r2SCAN gives Al at the Σ13 (320)[001] symmetric tilt grain boundary in fcc Cu (one solute atom per 0.69 nm²) (remark: not checked against measurements) an E(solute at its as-cleaved free-surface site) − E(solute on a substitutional site in bulk Cu) of -0.06 eV.